N on O's site near the interface of amorphous HfO2 on amorphous InGaZn4O7, 4.0 Å into the amorphous InGaZn4O7 from interface 2, at a site bonded to 1 Ga + 2 Zn
functional: HSE06
remark: one site in one model; a metastable level; the glass itself may hold the carrier; includes a wider rearrangement of the stack; not converged with the cell's size; an unsure charge correction; this method missed its lab check
thermodynamic transition level ε(+5/+4) relative to the valence band maximum of amorphous InGaZn4O7: 2.30 eV
trap level (+5/+4) below E_C of a-InGaZn4O7: 0.17 eV
thermodynamic transition level ε(+5/+4) relative to the valence band maximum of amorphous HfO2: 2.33 eV
trap level (+5/+4) below E_C of a-HfO2: 3.22 eV